DFT results

Calculations on Br2ClCsPb (space group P4/mmm, tetragonal) with PBEsol+D3(BJ) (remark: doubtful: it includes the strain energy of another functional's geometry) yield a ΔH_mix relative to CsPbBr3 (Pm-3m) and CsPbCl3 (Pm-3m) of 0.792 meV per atom. Calculations on BrCl2CsPb perovskite (space group P4/mmm, tetragonal) with WC (remark: doubtful: it includes the strain energy of another functional's geometry) yield a ΔH_mix relative to CsPbBr3 (Pm-3m) and CsPbCl3 (Pm-3m) of 2.362 meV per atom.